am-InGaZnO₄, Ga atom (neighbours O at 1.79, 1.82, 1.94 and 2.06 Å; nearest metal Ga at 2.90 Å; 2.28 Å from the defect) at an O vacancy (charge +2; the missing O was bonded to 2 Ga and 1 Zn; nearest metals Zn at 1.6 Å, Ga at 2.3 Å, Ga at 2.3 Å, Ga at 2.6 Å and Ga at 3.2 Å); r2SCAN ΔSCF (remark: not checked against measurements; a learned potential made the glass; without the cell's charged background, about 0.2 eV higher per unit of positive charge); EB(Ga 2p) − ⟨EB(Ga 2p, defect-free film)⟩ 0.80 eV